Calculated properties

crystal & case & functional & remark & result \\
\hline
missing oxygen atom near the interface of o-Hf$_{0.5}$Zr$_{0.5}$O$_{2}$(100) on a-SiO$_{2}$ & 1.8 Å into the amorphous SiO2 from interface 1, total charge +1, reaction: Si-H-Si → Si-Si + H on a nearby anion & HISS & one path at one site in one model; not checked against measurements & E$_{a}$,fwd 1.93 eV; backward barrier 3.82 eV; reaction energy -1.89 eV \\
dissociative electron capture by gaseous AsHBr to give AsBr + H⁻ & - & PBE0-D3(BJ)//ωB97X-D3(BJ) & not checked against measurements & minimum energy thermochemically required for the reaction at 0 K 2.10 eV \\
wurtzite ZnO & vacant Zn site paired with F on the O site, charge -1, atom: F with 3 Zn at 2.04 to 2.05 Å, part of the defect & HSE06 ΔSCF on r²SCAN geometries & such values missed their lab check, which had only other elements & F 1s core-level shift with respect to F_O in the +1 charge state -1.09 eV \\
gas-phase bond fission of FeI$_{2}$ yielding FeI + I & - & ωB97M-V//ωB97X-D3(BJ) & not checked against measurements; a ground state's spin is unsure & bond dissociation energy (BDE) at 0 K 3.42 eV \\
gaseous Si(nPr)F3 & - & PBE0-D3(BJ) & - & permanent electric dipole moment 2.68 D; highest occupied molecular orbital (HOMO) energy -9.43 eV; calculated HOMO–LUMO gap 9.11 eV; zero-point vibrational energy (ZPVE) 272.4 kJ mol⁻¹; standard molar entropy at 298 K 381 J/(mol K); harmonic wavenumber of the most intense infrared absorption 964 cm⁻¹ \\
N-terminated rock-salt TaN(111) / bcc W(110) junction & bottom-up sequence, lattice matching 5:6 (surface cells), largest strain 1%, in-plane rotation of close-packed rows 19° per successive crystal & DFT-PBEsol & the same calculation in r2SCAN missed its lab check; an idealized interface & work of adhesion per unit area for tungsten atop TaN 3.08 J m⁻² \\
gaseous GaF3 & name: gallium trifluoride & ωB97M-V//ωB97X-D3(BJ) & unsure, as CCSD(T) disagrees & IP_vert 14.93 eV \\
bare Mo(110) & reaction MoCl5 → MoCl4* + Cl* at a full inhibitor layer of HCOOH (bound by HCOOH → CHO2* + ½ H2; 7.2 per nm²), 1.54 nm² cell & rev-vdW-DF2//r²SCAN+rVV10 & not checked against measurements; the inhibitors move aside, over an unknown barrier & E$_{TS}$ relative to the separated reactants 0.82 eV; energy change of reaction from isolated reactants to adsorbed products 0.72 eV \\